Simulation summary

## La$_{4}$SbAs$_{2}$ [Cmcm]
r2SCAN+rVV10 results
lanthanum 5d occupation number per atom: 2.1
lanthanum 4f occupation number per atom: 0.1
normalized first moment of the occupied La 4f projected density of states about E$_{F}$: -2.00 eV
antimony 5s occupation number per atom: 1.5
normalized first moment of the occupied Sb 5s projected density of states about E$_{F}$: -9.21 eV
antimony 5p occupation number per atom: 3.8

## Pt$_{9}$Zn$_{2}$Sn [P4/mmm]
r²SCAN results
tin 5p occupation number per atom: 2.5
normalized first moment of the occupied Sn 5p projected density of states about E$_{F}$: -5.22 eV

## C4H16N10O6Se [P-1]
r2SCAN+rVV10 results
carbon 2p occupation number per atom: 1.9
occupied C 2p band center relative to the valence band maximum: -7.27 eV
hydrogen 1s occupation number per atom: 0.4
occupied H 1s band center relative to the valence band maximum: -8.48 eV
oxygen 2p occupation number per atom: 4.9
occupied O 2p band center relative to the valence band maximum: -4.14 eV

## KPuH$_{2}$Br$_{8}$ [P$\bar{1}$]
r2SCAN+rVV10 results
potassium 3p occupation number per atom: 6.0
occupied K 3p band center relative to the valence band maximum: -12.01 eV
plutonium 6d occupation number per atom: 2.5
plutonium 5f occupation number per atom: 4.9
occupied Pu 5f band center relative to the valence band maximum: -1.36 eV
hydrogen 1s occupation number per atom: 0.5

## CaCd$_{3}$O$_{4}$ [Cmmm]
r²SCAN results
cadmium 4d occupation number per atom: 9.9
occupied Cd 4d band center relative to the valence band maximum: -6.81 eV
oxygen 2p occupation number per atom: 5.3
occupied O 2p band center relative to the valence band maximum: -2.02 eV

## La$_{2}$Mg$_{4}$FeCu [Amm2]
r²SCAN results
copper 3d occupation number per atom: 9.8
normalized first moment of the occupied Cu 3d projected density of states about E$_{F}$: -3.26 eV

## Ti$_{4}$PdAl [P4/mmm]
r²SCAN results
titanium 3d occupation number per atom: 2.9
normalized first moment of the occupied Ti 3d projected density of states about E$_{F}$: -1.51 eV
palladium 4d occupation number per atom: 9.2
normalized first moment of the occupied Pd 4d projected density of states about E$_{F}$: -4.04 eV
aluminum 3p occupation number per atom: 2.5
normalized first moment of the occupied Al 3p projected density of states about E$_{F}$: -2.89 eV

## CaHfZn$_{2}$ [P4/mmm]
r²SCAN results
hafnium 5d occupation number per atom: 3.7
normalized first moment of the occupied Hf 5d projected density of states about E$_{F}$: -2.02 eV
zinc 3d occupation number per atom: 9.9
normalized first moment of the occupied Zn 3d projected density of states about E$_{F}$: -7.39 eV

## Fr$_{3}$InAs$_{2}$ [Ibam]
r2SCAN+rVV10 results
indium 5s occupation number per atom: 1.1
occupied In 5s band center relative to the valence band maximum: -5.15 eV
indium 5p occupation number per atom: 1.8
arsenic 4s occupation number per atom: 1.7
occupied As 4s band center relative to the valence band maximum: -9.43 eV
arsenic 4p occupation number per atom: 4.3

## AgPbPuCl$_{6}$ [P4$_{2}$nm]
r2SCAN+U results
silver 4d occupation number per atom: 9.9
occupied Ag 4d band center relative to the valence band maximum: -1.73 eV
lead 6s occupation number per atom: 2.0
occupied Pb 6s band center relative to the valence band maximum: -6.65 eV
lead 6p occupation number per atom: 1.2
plutonium 6d occupation number per atom: 1.7

## Ba3TiTa4O15 [Pc]
r²SCAN results
oxygen 2p occupation number per atom: 5.0
occupied O 2p band center relative to the valence band maximum: -2.38 eV

## AcRh$_{3}$Sn$_{2}$ [P6/mmm]
r²SCAN results
actinium 6d occupation number per atom: 2.1
normalized first moment of the occupied Ac 6d projected density of states about E$_{F}$: -3.05 eV
actinium 5f occupation number per atom: 0.5
normalized first moment of the occupied Ac 5f projected density of states about E$_{F}$: -2.92 eV
rhodium 4d occupation number per atom: 8.4
normalized first moment of the occupied Rh 4d projected density of states about E$_{F}$: -2.40 eV

## Cu2IrGa [F-43m]
r²SCAN results
copper 3d occupation number per atom: 9.7
normalized first moment of the occupied Cu 3d projected density of states about E$_{F}$: -3.21 eV
iridium 5d occupation number per atom: 8.3
normalized first moment of the occupied Ir 5d projected density of states about E$_{F}$: -2.95 eV
gallium 4s occupation number per atom: 1.2
normalized first moment of the occupied Ga 4s projected density of states about E$_{F}$: -7.83 eV

## LaNi$_{4}$In$_{6}$ [I$\bar{4}$2m]
r²SCAN results
lanthanum 5d occupation number per atom: 2.4
normalized first moment of the occupied La 5d projected density of states about E$_{F}$: -2.43 eV
lanthanum 4f occupation number per atom: 0.2
normalized first moment of the occupied La 4f projected density of states about E$_{F}$: -1.41 eV
nickel 3d occupation number per atom: 8.9
normalized first moment of the occupied Ni 3d projected density of states about E$_{F}$: -1.76 eV

## C$_{9}$H$_{12}$N$_{2}$O [P2$_{1}$]
r2SCAN+rVV10 results
carbon 2p occupation number per atom: 2.8
occupied C 2p band center relative to the valence band maximum: -5.28 eV
hydrogen 1s occupation number per atom: 0.6
occupied H 1s band center relative to the valence band maximum: -6.04 eV
oxygen 2p occupation number per atom: 4.7
occupied O 2p band center relative to the valence band maximum: -3.48 eV

## Ba$_{5}$Ga$_{2}$Ge$_{7}$ [C2/m]
r²SCAN results
germanium 4s occupation number per atom: 1.5
normalized first moment of the occupied Ge 4s projected density of states about E$_{F}$: -8.22 eV
germanium 4p occupation number per atom: 3.2
normalized first moment of the occupied Ge 4p projected density of states about E$_{F}$: -2.60 eV

## Zr$_{12}$In$_{3}$Sb [Pmmm]
r²SCAN results
antimony 5s occupation number per atom: 1.5
normalized first moment of the occupied Sb 5s projected density of states about E$_{F}$: -10.40 eV
antimony 5p occupation number per atom: 3.6
normalized first moment of the occupied Sb 5p projected density of states about E$_{F}$: -3.89 eV

## C$_{20}$H$_{36}$N$_{6}$NiS$_{2}$ [P$\bar{1}$]
r2SCAN+rVV10 results
carbon 2p occupation number per atom: 2.8
occupied C 2p band center relative to the valence band maximum: -5.05 eV
sulfur 3p occupation number per atom: 4.4
occupied S 3p band center relative to the valence band maximum: -1.44 eV

## La$_{12}$CuIn$_{3}$ [P4/mmm]
r²SCAN results
lanthanum 5d occupation number per atom: 2.3
normalized first moment of the occupied La 5d projected density of states about E$_{F}$: -1.02 eV
lanthanum 4f occupation number per atom: 0.1
normalized first moment of the occupied La 4f projected density of states about E$_{F}$: -0.75 eV
copper 3d occupation number per atom: 9.7
normalized first moment of the occupied Cu 3d projected density of states about E$_{F}$: -2.43 eV

## LaB$_{12}$H$_{12}$ [P31c]
r²SCAN results
lanthanum 5d occupation number per atom: 1.4
occupied La 5d band center relative to the valence band maximum: -5.45 eV
lanthanum 4f occupation number per atom: 0.4
occupied La 4f band center relative to the valence band maximum: -1.11 eV
boron 2p occupation number per atom: 2.3
occupied B 2p band center relative to the valence band maximum: -7.69 eV

## TlCu$_{2}$Br$_{8}$ [P$\bar{1}$]
r2SCAN+rVV10 results
thallium 6s occupation number per atom: 1.2
occupied Tl 6s band center relative to the valence band maximum: -6.28 eV
thallium 6p occupation number per atom: 1.4
copper 3d occupation number per atom: 9.5
occupied Cu 3d band center relative to the valence band maximum: -2.32 eV
bromine 4p occupation number per atom: 5.3

## CrV$_{5}$(PO$_{4}$)$_{6}$ [P1]
r2SCAN+U results
oxygen 2p occupation number per atom: 5.0
occupied O 2p band center relative to the valence band maximum: -4.75 eV

## YRh$_{5}$ [P6/mmm]
r²SCAN results
yttrium 4d occupation number per atom: 1.9
normalized first moment of the occupied Y 4d projected density of states about E$_{F}$: -2.42 eV
rhodium 4d occupation number per atom: 8.2
normalized first moment of the occupied Rh 4d projected density of states about E$_{F}$: -2.60 eV

## Rh$_{3}$Bi$_{2}$S$_{2}$ [R$\bar{3}$m]
r²SCAN results
sulfur 3p occupation number per atom: 4.4
normalized first moment of the occupied S 3p projected density of states about E$_{F}$: -4.56 eV

## Co$_{3}$Ir$_{5}$ [C2/c]
r²SCAN results
cobalt 3d occupation number per atom: 7.6
normalized first moment of the occupied Co 3d projected density of states about E$_{F}$: -2.80 eV
iridium 5d occupation number per atom: 7.9
normalized first moment of the occupied Ir 5d projected density of states about E$_{F}$: -3.85 eV

## Gd₆IrCl₁₁ [C2/m]
r2SCAN+rVV10 results
chlorine 3p occupation number per atom: 5.4
occupied Cl 3p band center relative to the valence band maximum: -5.60 eV

## Ac$_{2}$Pu$_{2}$O$_{7}$ [Fd$\bar{3}$m]
r2SCAN+U results
plutonium 5f occupation number per atom: 4.8
occupied Pu 5f band center relative to the valence band maximum: -1.36 eV
oxygen 2p occupation number per atom: 4.7
occupied O 2p band center relative to the valence band maximum: -2.84 eV

## CsAuSnSe$_{3}$ [C2/m]
r2SCAN+rVV10 results
cesium 5p occupation number per atom: 6.0
occupied Cs 5p band center relative to the valence band maximum: -8.09 eV
gold 5d occupation number per atom: 9.6
occupied Au 5d band center relative to the valence band maximum: -2.96 eV
tin 5s occupation number per atom: 1.3
occupied Sn 5s band center relative to the valence band maximum: -7.87 eV

## Zr3NiIrCuAl3 [P-6]
r²SCAN results
copper 3d occupation number per atom: 9.6
normalized first moment of the occupied Cu 3d projected density of states about E$_{F}$: -3.54 eV
aluminum 3p occupation number per atom: 2.4
normalized first moment of the occupied Al 3p projected density of states about E$_{F}$: -3.02 eV

## SrCuGa4 [Cmcm]
r²SCAN results
copper 3d occupation number per atom: 9.7
normalized first moment of the occupied Cu 3d projected density of states about E$_{F}$: -3.80 eV
gallium 4s occupation number per atom: 1.3
normalized first moment of the occupied Ga 4s projected density of states about E$_{F}$: -5.95 eV
gallium 4p occupation number per atom: 2.2
normalized first moment of the occupied Ga 4p projected density of states about E$_{F}$: -3.18 eV

## SrMg$_{2}$Pd$_{2}$ [I4/mmm]
r²SCAN results
palladium 4d occupation number per atom: 9.7
normalized first moment of the occupied Pd 4d projected density of states about E$_{F}$: -2.97 eV

## SnF2 [Cc]
r2SCAN+rVV10 results
tin 5s occupation number per atom: 1.7
occupied Sn 5s band center relative to the valence band maximum: -3.58 eV
tin 5p occupation number per atom: 0.9
occupied Sn 5p band center relative to the valence band maximum: -3.87 eV
fluorine 2p occupation number per atom: 5.6
occupied F 2p band center relative to the valence band maximum: -4.50 eV